First-principles data

## beta-gallium(III) oxide, W_Ga, charge +2, spin 1/2, on the Ga site with 6 O at a mean 2.00 Å, about Cs symmetry, nucleus: O with 2 Ga at 1.89 to 2.04 Å and 1 W at 1.93 Å, 1.93 Å from the atom with the most spin, mean of 2 alike
HSE06 results
remark: the sign means little, as η is near 1
¹⁷O CQ: 2.42 MHz
EFG asymmetry (Vxx − Vyy)/Vzz: 0.90